Simulation summary

PBE0@PBE run on Ge3Si3N8 [R3], -1.6% biaxial strain in the (10-10) plane finished: computed smallest direct gap = 5.561 eV
GGA-PBEsol run on HfNbTi2Si4 [Pmmm], (100) plane strained biaxially by -0.8% finished: lattice constant a = 3.654 Å, lattice constant b = 4.384 Å, lattice constant c = 7.527 Å, density = 6.603 g/cm³, mean distance to the nearest neighbour = 2.610 Å, shortest distance from Hf to its first shell of neighbours = 2.673 Å
GGA-PBEsol run on ordered Ga1.5Al0.5O3 [Cm], uniaxial [001] strain of +1.5% finished: volume = 10.4 Å³/atom
LDA run on ordered InBr0.5I0.5 [Cm], (001) biaxial strain, ε∥ = +2%, ε⊥ = 0 finished: mean distance to the nearest neighbour = 3.077 Å, shortest distance from Br to its first shell of neighbours = 2.985 Å, longest distance from Br to its first shell of neighbours = 3.322 Å